Task: estimate the r2SCAN+D3(BJ)-ATM result for the (110) Sn2OFBr surface (Cmme) (film 10.3 angstroms in thickness).
Answer: γ_surf 0.25 J/m^2

Task: estimate the PET-OMat-S (machine-learned potential) result for Nb3VAu2 (Amm2).
Answer: modulus of rigidity (Hill average) 46.62 GPa, VRH Young's modulus 128.0 GPa, Γ-point frequency of the computational cell's topmost phonon branch 236.6 cm⁻¹, mixing enthalpy with respect to Fmmm Nb2Au and Fmmm V2Au 16.68 meV per atom, Hill-averaged Poisson ratio 0.372 and longitudinal sound velocity vl (polycrystalline) 4.437 km/s

Q: What does HISS give for a Pb_In center (6-fold site) in Pt2In3 (P-3m1) (on 1 of 18 sublattice sites)?
A: The electronic density of states near the Fermi level (within about 0.4 eV) is 0.201 states/eV per atom.

Task: estimate the GGA-PBEsol result for a slab model of the (311) surface of IrSn2 (approx. thickness 8 Å, Ge instead of the outermost Sn).
Answer: vacuum work function 4.67 eV

Task: estimate the HSE06 result for Co5Ag2Cu (P3m1) (remark: doubtful).
Answer: heat of formation 0.05 eV per atom

Q: What does GGA-PBEsol give for the (101) Ti5RhSb2 surface (I4/mcm) (film 4.6 angstroms in thickness)?
A: The γ_surf is 1.60 J/m^2.

Q: What does HSE06 give for IrNi (R-3m)?
A: The electronic density of states near the Fermi level (within about 0.4 eV) is 0.805 states/eV per atom.

Q: What does r²SCAN give for the (010) Ga2MnWO8 surface (Cmmm) (film 10.0 angstroms in thickness)?
A: The average nearest-neighbour interatomic distance is 1.887 Å, the slab thickness d between the centres of the outermost atoms is 9.075 Å and the shortest interatomic distance is 1.799 Å.

Q: What does r²SCAN give for a Co_Mo⁰ center in MoIr2Co (I4/mmm) (32 atoms/cell)?
A: The electronic density of states near the Fermi level (within about 0.4 eV) is 0.685 states/eV per atom, the degree of spin polarisation around EF is -13.08 %, the net spin magnetic moment per cell is 16.76 Bohr magnetons and the highest spin magnetic moment among all atomic sites is 1.939 Bohr magnetons.

Task: estimate the r2SCAN+D3(BJ) result for a two-dimensional crystal of PoBiBr (P3m1) (1-layer).
Answer: average nearest-neighbour interatomic distance 3.090 Å, thickness between the outermost atoms 3.615 Å and cell length a 4.350 Å

Q: What does HSE06 give for Zn3Sn2SiO9 (C2)?
A: The heat of formation is -1.71 eV per atom.

Task: estimate the PET-OMat-S (machine-learned potential) result for ordered CaPdAs0.75P0.25 (Fmm2).
Answer: B0 62 GPa